Calculated properties

Crystal, Case, Method, Remark, Result
α-cristobalite SiO2(101) with 4.9 single Si-OH groups per nm², "reaction O-H* + SiMe3(OMe) + MeNH2 → O-SiMe3* + MeOH + MeNH2 (first ligand exchange), surface cell area 1.63 nm²", r²SCAN+rVV10, this method missed its lab check on barriers; the saddle may be that of another motion, "activation barrier from the adsorbed state 1.14 eV; ΔE‡ measured from the infinitely separated reactants -0.54 eV; Ea,rev (from adsorbed products) 1.03 eV; overall energy barrier including desorption (largest rise from any state to a later one) 1.45 eV"
"4H-SiC(0001), with one H on each top Si atom", "reaction RuO4 → RuO3(H)* + O(H)* (in which its Ru-O bond parts, with what it took from the surface in brackets), 0.98 nm² cell", rev-vdW-DF2//r²SCAN+rVV10, r2SCAN+rVV10 missed its lab check on barriers; on the hexagonally stacked one of this polytype's two terraces, "Ea from the adsorbed state 0.45 eV; transition-state level, with the zero of energy at the separated reactants 0.22 eV; highest barrier measured from an on-path minimum 1.66 eV"
a-HfO2 with 6.7 F/nm², "reaction BuSH → SBu* + H* (by S-H scission; BuSH = butanethiol), 1.19 nm² surface unit cell", ωB97M-V//r²SCAN+rVV10, r2SCAN+rVV10 missed its lab check on barriers; includes a rearrangement of the surface; one patch of a glass that a learned potential made; the slab has a lower form, Ea from the adsorbed state 0.95 eV
Re(0001) with 8.6×10¹⁴ F/cm² on its terrace, "etch step *ReO3 + *F → ReO3F(g) (the Re is an adatom, and takes F from the terrace), surface unit cell of 1.05 nm²", RPBE//r²SCAN+rVV10, not checked against measurements; a higher saddle may lie on the way; other bonds change too, activation energy 0.52 eV; reverse activation barrier relative to the adsorbed products 0.89 eV; overall barrier including desorption (largest rise from any state to a later one) 1.15 eV
"Si(100)-(2×1), with one NH2 and one H on each dimer, and every NH2 on the same side of the row", "reaction N-H* + AlMe3 → N-AlMe2* + CH4 (first ligand exchange), 1.18 nm² cell", r²SCAN+rVV10, this method missed its lab check on barriers, "Ea (from the adsorbed state) 1.06 eV; energy of the activated complex with the isolated reactants taken as zero -0.33 eV; activation barrier for the reverse reaction, starting from the adsorbed products 1.16 eV"
GaN(10-10) with full NH2 coverage of the surface Ga sites and full H coverage of the surface N sites (one per site), "reaction N-H* + MoO2Cl2 → N-MoO2Cl* + HCl (first ligand exchange), surface cell area 0.99 nm²", RPBE//r²SCAN+rVV10, r2SCAN+rVV10 missed its lab check on barriers; a higher saddle may lie on the way, "activation barrier from the adsorbed state 0.51 eV; ΔE‡ measured from the infinitely separated reactants 0.29 eV; Ea,rev (from adsorbed products) 0.61 eV; overall energy barrier including desorption (largest rise from any state to a later one) 0.93 eV"
bare (111) face of copper, "reaction HfCp2Me2 → HfC11H13* + CH3* (HfCp2Me2 = bis(cyclopentadienyl)dimethylhafnium), 0.88 nm² surface unit cell", optB88-vdW//r²SCAN+rVV10, "r2SCAN+rVV10 missed its lab check on barriers; from a constrained structure, not a true saddle", "Ea from the adsorbed state 0.82 eV; transition-state level, with the zero of energy at the separated reactants -0.04 eV"
"Ge(100)-(2×1), with one Cl on each dimer atom", "etch step (*Ge)2(*GeCl)GeCl + H(g) → (*Ge)2GeHCl + *GeCl• (H• breaking the Ge-Ge dimer bond), 1.28 nm² cell", r²SCAN+rVV10, this method missed its lab check on barriers; no saddle was found; semilocal DFT tends to lower or remove radicals' barriers; the barrier from the intact adsorbed state is unknown, activation barrier relative to the initial state 0.00 eV
bare (110) face of tungsten, "reaction BuPO3H2 → O2P(OH)Bu* + H* (by O-H scission; BuPO3H2 = butylphosphonic acid), 1.13 nm² surface unit cell", RPBE//r²SCAN+rVV10, r2SCAN+rVV10 missed its lab check on barriers, "Ea from the adsorbed state 0.30 eV; transition-state level, with the zero of energy at the separated reactants -0.20 eV"
amorphous Si3N4 with 4.3 NH2 and 4.3 NH per nm², "reaction NH2* + benzaldehyde → N=C7H6* + H2O, 1.16 nm² cell", rev-vdW-DF2//r²SCAN+rVV10, r2SCAN+rVV10 missed its lab check on barriers; its edge-sharing tetrahedra may be unusually reactive; one patch of a glass that a learned potential made; the saddle may be that of another motion; the slab has a lower form, "Ea from the adsorbed state 1.54 eV; transition-state level, with the zero of energy at the separated reactants 0.82 eV"
adsorbate-free GaP(110), "reaction N (adatom) + P (top layer) → N (top layer) + P (adatom) (an adatom's exchange into the top layer), surface cell area 1.25 nm²", rev-vdW-DF2//r²SCAN+rVV10, not checked against measurements, "Ea (relative to an intermediate) 1.16 eV; Ea,rev (from an intermediate) 1.02 eV"
"a-InGaZnO4 surface, OH coverage 6.9 nm⁻²", "etch step *Ga + *OH + HF(g) → *Ga-F + H2O(g) (HF turning OH into H2O, with its F going to Ga), surface unit cell of 1.16 nm²", ωB97M-V//r²SCAN+rVV10, "not checked against measurements; one patch of a glass that a learned potential made; the barrier may be largely the molecule's release from another site; the surface is metastable, as it has a lower form", "intrinsic activation energy (relative to the adsorbed reactant) 0.15 eV; relative energy of the transition state, with the separated reactants as zero -0.64 eV; reverse activation barrier relative to the adsorbed products 0.41 eV; overall barrier including desorption (largest rise from any state to a later one) 0.71 eV"
bare Si(001)-2×1 surface, "reaction Si2H6(g) → Si2H5* + H* (dissociative adsorption; Si2H5 goes to the Ga atom and H to the Si atom) at the two atoms of one dimer (bare Si and bare Ga), surface cell area 2.36 nm²", r²SCAN+rVV10, this method missed its lab check on barriers; one fragment hasn't reached its own site, activation barrier from the adsorbed state 0.43 eV; ΔE‡ measured from the infinitely separated reactants -0.14 eV; overall kinetic barrier (largest cumulative energy climb between any state and a later one) 0.43 eV
H-terminated Si(001)-(2×1) except at the reaction site, "reaction Si2H6(g) → SiH3* + SiH3* (dissociative adsorption; SiH3 goes to the Si atom and SiH3 to the Sn atom) at the two atoms of one dimer (bare Si and bare Sn), surface cell area 2.36 nm²", rev-vdW-DF2//r²SCAN+rVV10, r2SCAN+rVV10 missed its lab check on barriers; one fragment hasn't reached its own site, activation barrier from the adsorbed state 0.42 eV; ΔE‡ measured from the infinitely separated reactants -0.08 eV; overall kinetic barrier (largest cumulative energy climb between any state and a later one) 0.42 eV
clean TiC(100) surface, "reaction SiMe3(NMe2) → C5H14NSi* + H* (by C-H scission; SiMe3(NMe2) = (dimethylamino)trimethylsilane), 1.21 nm² surface unit cell", rev-vdW-DF2//r²SCAN+rVV10, r2SCAN+rVV10 missed its lab check on barriers, "Ea from the adsorbed state 1.07 eV; transition-state level, with the zero of energy at the separated reactants 0.11 eV"
bare α-Al2O3(0001), "etch step CH3Cl(g) → CH3 (on 1 O) + Cl (on 1 Al) (CH3Cl breaking its C-Cl bond), 1.37 nm² cell", r²SCAN+rVV10, not checked against measurements, "intrinsic activation energy (relative to the adsorbed reactant) 1.12 eV; relative energy of the transition state, with the separated reactants as zero 0.16 eV; reverse barrier 2.04 eV"
SrO termination of the clean tetragonal SrTiO3(001) surface, "etch step SF4(g) → F (on 2 Sr) + F (on 3 Sr and 1 Ti) + SF2 (on 2 O and 2 Sr) (SF4 breaking its S-F bond), surface unit cell of 1.21 nm²", HSE06-D3(BJ)//r²SCAN+rVV10, not checked against measurements; the path starts from an adduct; the saddle covers only a later part of the step, "activation barrier relative to the initial state 0.05 eV; relative energy of the transition state, with the separated reactants as zero -2.66 eV"
"hydroxylated monoclinic ZrO2(-111), with 4.5 bridging OH per nm²", "reaction Hf(MeCp)2Me(OMe) → Hf(MeCp)2(OMe)* + Me* (Hf(MeCp)2Me(OMe) = methoxo(methyl)bis(methylcyclopentadienyl)hafnium), 1.33 nm² cell", optB88-vdW//r²SCAN+rVV10, r2SCAN+rVV10 missed its lab check on barriers; includes a rearrangement of the surface, Ea from the adsorbed state 1.04 eV
H-covered Si0.5Ge0.5(100)-(2×1) in which both atoms of every dimer carry one H each, "reaction Ge-H* + AsH3 → Ge-AsH2* + H2, 1.22 nm² surface unit cell", HSE06-D3(BJ)//r²SCAN+rVV10, r2SCAN+rVV10 missed its lab check on barriers; one random arrangement of the alloy, "Ea from the adsorbed state 2.00 eV; transition-state level, with the zero of energy at the separated reactants 1.64 eV"
"bare cubic TaN(100), distorted", "reaction Mo(CO)6 → Mo(CO)5* + CO*, 1.54 nm² surface unit cell", rev-vdW-DF2//r²SCAN+rVV10, r2SCAN+rVV10 missed its lab check on barriers; a structure isn't fully relaxed; its electronic state is in doubt; the ideal slab's distortion is peculiar to this cell; the saddle may be that of another motion, "Ea from the adsorbed state 0.58 eV; transition-state level, with the zero of energy at the separated reactants -2.31 eV"
bare (110) face of molybdenum, "reaction AcOH → C2H3O* + O* + H* (in which further bonds part too; AcOH = acetic acid), 1.12 nm² surface unit cell", RPBE//r²SCAN+rVV10, r2SCAN+rVV10 missed its lab check on barriers; the adsorbed molecule has a nearly broken bond, Ea from the adsorbed state 0.52 eV
amorphous TiO2 surface bearing 4.1 OH groups per nm², "reaction EtOH → OEt* + H* (by O-H scission; EtOH = ethanol), 1.46 nm² surface unit cell", ωB97M-V//r²SCAN+rVV10, r2SCAN+rVV10 missed its lab check on barriers; one patch of a glass that a learned potential made; the saddle may be that of another motion, "Ea from the adsorbed state 0.67 eV; transition-state level, with the zero of energy at the separated reactants -0.53 eV"
adsorbate-free InP(110), "reaction CBr4(g) → CBr3* + Br* (dissociative adsorption; CBr3 goes to the P atom and Br to the In atom) at two top atoms that surface each other across a trough (bare In and bare P), surface cell area 1.47 nm²", HSE06-D3(BJ)//r²SCAN+rVV10, r2SCAN+rVV10 missed its lab check on barriers, activation barrier from the adsorbed state 0.59 eV; ΔE‡ measured from the infinitely separated reactants -0.27 eV; overall kinetic barrier (largest cumulative energy climb between any state and a later one) 0.71 eV
amorphous hydrogenated silicon carbonitride (a-SiCN:H) containing 21 at.% hydrogen (Si46N32C26H28 model), "reaction Si-C + HF → Si-F + H-C of one molecule with one Si-C bond, bond with min. ETS among those tested", rev-vdW-DF2 on r²SCAN+rVV10 geometries, "barely checked against measurements; the glass is a bond-switching model; this glass's gap and easiest reactions may be those of defects; probably about 0.2 eV too low, to judge by coupled cluster on molecules", reaction barrier measured from the molecule's most stable state beside the bond 0.27 eV